DFT results

ZnGa3Al12 [P4/mmm], neutral N interstitial, 32-atom cell / r2SCAN+D3(BJ) / DOS within ~0.4 eV of EF: 0.348 states/eV per atom
A15 V3Ge [Pm-3n] / rMS-RPBEl / DOS within ~0.4 eV of EF: 1.223 states/eV per atom
Sc3SiC [Pm-3m] / r2SCAN+SOC / DOS within ~0.4 eV of EF: 0.423 states/eV per atom
Fe3Co3Ni [P1], gallium replacing cobalt (next to 4 Co, 6 Fe and 4 Ni), 1 out of 12 / PBEsol / DOS within ~0.4 eV of EF: 0.975 states/eV per atom / spin polarisation of the electronic states near the Fermi level: -53.32 % / net magnetic moment of the simulation cell (spin only): 51.19 Bohr magnetons / maximum local spin moment: 2.619 Bohr magnetons
BaPd2Al [R-3m], gallium replacing aluminum, 1 out of 8 / vdW-DF3-opt2 / DOS within ~0.4 eV of EF: 0.459 states/eV per atom
Pt5Cu6Zn [Immm], neutral copper on the platinum site (site 2 of 3), 36-atom supercell / PBEsol (remark: doubtful: the average over energy may be far from the value at the Fermi level itself, and can even change the other way) / DOS within ~0.4 eV of EF: 0.587 states/eV per atom
ZrPtSe2Te2 [P-3m1] / rVV10 / DOS within ~0.4 eV of EF: 0.373 states/eV per atom
Ta3Nb4C3N4 [P3m1], oxygen replacing nitrogen (site 2 of 4), 8.33% O substitution / r2SCAN / DOS within ~0.4 eV of EF: 0.417 states/eV per atom
BaCaN4 [C2] / MGGAC / DOS within ~0.4 eV of EF: 0.467 states/eV per atom
LaAl2Si2 [I4/mmm], neutral Si-on-Al antisite, 45-atom cell / WC / DOS within ~0.4 eV of EF: 0.536 states/eV per atom
AlCoNiCu [Pmmm] / HSE06 / DOS within ~0.4 eV of EF: 0.331 states/eV per atom / spin polarisation of the electronic states near the Fermi level: -6.14 % / maximum local spin moment: 1.888 Bohr magnetons
EuZn2Ge2 [I4/mmm] / PBEsol+D3(BJ)+U / DOS within ~0.4 eV of EF: 0.332 states/eV per atom / spin polarisation of the electronic states near the Fermi level: 9.43 % / maximum local spin moment: 6.733 Bohr magnetons
IrSn2 [Fm-3m], beryllium replacing tin, 12.5% Be substitution / HISS+SOC / DOS within ~0.4 eV of EF: 0.366 states/eV per atom
AlB2-type VB2 [P6/mmm], Co substituting for V, 25% Co / MS-B86bl / DOS within ~0.4 eV of EF: 0.450 states/eV per atom
Zr2Si2TeSe [P4mm], S substituting for Se, 25% S / OFR2 (remark: doubtful: differences from other cells or methods may come from unequal k-meshes, smearings or other settings) / DOS within ~0.4 eV of EF: 0.185 states/eV per atom
SrPtGa [P63/mmc], Hg substituting for Ga, 1 in 8 / optB86b-vdW / DOS within ~0.4 eV of EF: 0.553 states/eV per atom